First-principles data

Calculations on InBSb2 in R3m, no. 160 with DFT (PBE) yield an E_form of 0.43 eV per atom.
Calculations on NiVAsO6 in Cc, no. 9 with DFT (PBE) (remark: doubtful: it includes the strain energy of another functional's geometry) yield an E_form of -1.42 eV per atom.
Calculations on SnCdGe2As4 in Cm with WC (remark: doubtful: it includes the strain energy of another functional's geometry) yield an E_form of 0.19 eV per atom.
Calculations on Ca3Hg2 in P4/mbm, no. 127 with SevenNet-l3i5 (machine-learned potential) yield an E_form of -0.47 eV per atom. Measurements on it find a formation enthalpy of -239 kJ/mol (298 K, Knudsen effusion mass spectrometry).
Calculations on Hf2Mo3N5 in I4/mmm, no. 139 with MACE-MPA-0 (machine-learned potential) yield an E_form of -0.88 eV per atom.
With MACE-MPA-0+D3(BJ) (machine-learned potential), we obtain for ScPb2SbO6 in Imm2, no. 44 an E_form of -2.10 eV per atom.
Calculations on PdCoGeSi in P4mm, no. 99 with SevenNet-l3i5 (machine-learned potential) (remark: doubtful: it relaxed to a cell whose proportions differ from the given one's by over 8%) yield an E_form of -0.25 eV per atom.
Calculations on Ge3Si5 in Cm with DFT (PBEsol) yield an E_form of 0.01 eV per atom.
Calculations on HfGeZr2Se8 in P-42m with DFT (PBE) yield an E_form of -0.88 eV per atom.
With DFT (PBEsol), we obtain for La2In3Sn2Pb in Pmmm, no. 47 (remark: doubtful: it includes the strain energy of another functional's geometry) an E_form of -0.56 eV per atom.
With PET-OMAD-S (machine-learned potential), we obtain for ScAl2B5P8 in Cm an E_form of -0.21 eV per atom.
Calculations on Mg3SSe2 in P3m1, no. 156 with DFT (PBE) yield an E_form of -1.30 eV per atom.
With SevenNet-l3i5 (machine-learned potential), we obtain for Cr2MoN3 in P-62c, no. 190 an E_form of -0.46 eV per atom.
With SevenNet-l3i5 (machine-learned potential), we obtain for NbZn2 in Fd-3m, no. 227 an E_form of -0.17 eV per atom.
Calculations on SrMn2Si2O7 in Cmcm, no. 63 with PBE+U yield an E_form of -2.94 eV per atom.
With RPBE, we obtain for In2PbHfO4 in P-3m1 (remark: doubtful: it includes the strain energy of another functional's geometry) an E_form of -1.53 eV per atom.